With rev-vdW-DF2, we obtain for TiH(CH3)Cl2* + H* → Ti(CH3)Cl2* + H2* on Al-terminated Al3Ti(110) (remark: this method puts whole depositions too far uphill) a reaction energy relative to isolated adsorbed species, without coadsorbate interactions of 0.66 eV.

Calculations on Al0.75Sc0.25N in the zinc blende structure with calcium occupying 6.25% of the cation sites and compensating vacancies at 2.08% of the nitrogen sites (0 GPa, Al33Sc12Ca3N47 quasirandom supercell, single configuration) with LDA (remark: not checked against measurements) yield an a-axis lattice parameter of 4.500 Å.

Calculations on the reactant complex of the gas-phase reaction Ru(cyclo[CHCHCHCHN])(EtCp) + Si(OH)(OSiH3)3 → Ru(EtCp)(OH) + Si(OSiH3)3(cyclo[NCHCHCHCH]) (singlet; second reactant: a molecular model of a lone silanol; surface modeled: silica) with PW6B95-D3(BJ)//ωB97X-D3(BJ) (remark: not checked against measurements) yield a ΔH_298 with respect to the isolated reactants of -59.3 kJ mol⁻¹.

With r2SCAN+rVV10, we obtain for one Cu atom on free-standing graphene with a six-atom hole (one ring) whose 6 rim atoms are replaced by O (where it lands) a Bader partial charge of copper of 0.09 e, a Hirshfeld atomic spin moment, Cu of 0.77 μ_B, a M_tot of 1 μ_B and a minimum Cu–C separation of 2.12 Å.